DFT results

C interstitial near the nitrided SiO2/4H-SiC interface on the polar faces, 0.6 Å into the amorphous SiO2 from interface 2, the C face, (000-1), of 4H-SiC against nitrided SiO2, bonded to 2 C at charge +2, bonded to 1 C + 3 Si at charge -2 by HSE06 hybrid DFT (remark: one site in one model; one charge is only metastable; includes a wider rearrangement of the stack; its rebonding leaves an atom further out short of a bond; the defect moves or rebonds away from this site; not converged with the cell's size; its depth differs with its charge; this method missed its lab check; includes rebonding) => E_opt(-1 → 0) above E_V of 4H-SiC 2.10 eV, ionic relaxation energy in charge state 0 after a vertical transition from charge state -1 1.84 eV, mass-weighted distortion ΔQ (0/-1) 18.6 amu^½ Å